Within r²SCAN, monoclinic calcium scandium zirconium arsenide Ca2ScZrAs4 (P2/m) is found to have a Ca 3d contribution to N(EF) in states per eV per Ca atom of 0.13, a Sc 3d contribution to N(EF) in states per eV per Sc atom of 0.15, a Zr 4d contribution to N(EF) in states per eV per Zr atom of 0.17, an As 4s contribution to N(EF) in states per eV per As atom of 0.004 and an As 4p contribution to N(EF) in states per eV per As atom of 0.42.